Formula & Space group & Case & Method & Remark & Result \\
\hline
Sb$_2$SO$_6$ & C2/c & - & HSE & doubtful & hole mass (harmonic mean over directions) 1.147 m_e \\
BeHg$_2$Zn$_2$Se$_5$ & I-4m2 & +1.2% uniaxial strain along [100] & GGA-PBEsol & - & lowest optical phonon at the zone centre (negative if imaginary) 24.54 cm⁻¹ \\
Mg2ZnCdSe4 & Cm & - & PET-OMat-S (machine-learned potential) & - & shear modulus (Hill average) 18.21 GPa; Young's modulus (Hill average) 48.39 GPa; highest zone-centre vibration of the computed cell 286.1 cm⁻¹; energy of mixing from MgCdSe2 and MgZnSe2 in the Cm structure 5.667 meV/atom; Poisson's ratio (Hill average) 0.329; longitudinal speed of sound in a polycrystal 4.120 km/s \\
Ti$_2$NiAl$_3$ & P3m1 & on the lattice of Ti2AgAl3 & HSE & - & density of states within about 0.2 eV of the Fermi level 0.482 states/eV per atom \\
α-cristobalite silica & P4$_1$2$_1$2 & -1% biaxial strain in the (100) plane & GGA-PBEsol & - & energy relative to the unstrained cell 0.731 meV/atom; mean in-plane stress, positive in tension -0.396 GPa \\
BaRaTe$_6$ & P-4 & - & mBEEF & - & hole mass (harmonic mean over directions) 1.611 m_e \\
ordered In$_{0.5}$Al$_{0.5}$N & I-42d & -0.5% uniaxial strain along [001] & PBEsol on HSE06 bands+SOC & - & electron mobility at 300 K (mean over directions) 695.0 cm²/(V s); electron mobility at 300 K (along the stress) 626.7 cm²/(V s); electron mobility at 300 K (across the stress, on average) 729.1 cm²/(V s); hole mobility at 300 K (mean over directions) 43.27 cm²/(V s); hole mobility at 300 K (along the stress) 61.72 cm²/(V s); hole mobility at 300 K (across the stress, on average) 34.04 cm²/(V s) \\
LuCuSn & P6$_3$mc & - & r²SCAN & - & formation energy -0.61 eV per atom \\
Ba$_4$AsCl$_5$ & Immm & - & GGA-PBEsol & - & volume 35.1 Å³ per atom \\
niobium diphosphide & C2/m & +1.2% uniaxial strain along [010] & PET-OMat-S (machine-learned potential) & without LO-TO splitting & highest zone-center phonon frequency 392 cm⁻¹ \\
KInH$_2$F$_4$ & I422 & - & GGA-PBEsol & without LO-TO splitting & highest zone-center phonon frequency 1508 cm⁻¹ \\
RbOsF6 & R-3m & - & vdW-DF2 & - & largest spin moment on one atom 1.998 μB \\
MgAg$_2$GeS$_4$ & I-42m & - & r²SCAN & - & lattice constant a 5.525 Å; lattice constant c 11.74 Å; density 4.087 g/cm³; mean distance to the nearest neighbour 2.342 Å \\
ScCd3AlO6 & R3m & at 8 GPa & r²SCAN & - & volume 12.6 Å³ per atom \\
CrGaV$_2$O$_8$ & C2/m & - & B3PW91 & - & calculated band gap 4.07 eV \\
TaRu$_5$Si$_4$ & P4/mmm & -0.75% biaxial strain in the (110) plane & HSE & - & calculated band gap 0.00 eV \\
CsPbCO$_3$F & P-6m2 & +1.5% biaxial strain in the (0001) plane & LDA & - & lowest optical phonon at the zone centre (negative if imaginary) 70.19 cm⁻¹ \\
pseudocubic Si$_3$P$_4$ & P-43m & - & r²SCAN & - & formation energy -0.14 eV per atom \\
Cu$_3$AsS$_4$ & P-43m & +3% biaxial strain in the (111) plane & r²SCAN & without LO-TO splitting & highest zone-center phonon frequency 310 cm⁻¹ \\
GeSn$_2$Se$_6$ & C2/m & - & HSE & doubtful: it includes the strain energy of another functional's geometry & formation energy -0.29 eV per atom \\
ScAl$_2$ & P6/mmm & - & PET-OMAD-S (machine-learned potential) & - & lowest optical phonon at the zone centre (negative if imaginary) 143.0 cm⁻¹ \\
ordered Ti$_{0.5}$Zr$_{0.5}$Se$_{1.5}$Te$_{0.5}$ & P3m1 & - & r2SCAN+rVV10 & - & calculated band gap 0.00 eV \\
YZn$_2$Si$_2$ & C2/m & - & GGA-PBEsol & - & formation energy -0.40 eV per atom \\
ordered Sn$_{0.3}$Si$_{0.7}$ & I-4m2 & -1.5% biaxial strain in the (001) plane, other dimensions held & r²SCAN & - & density of states within about 0.2 eV of the Fermi level 0.118 states/eV per atom; energy relative to the unstrained cell 6.102 meV/atom; mean in-plane stress, positive in tension -2.794 GPa \\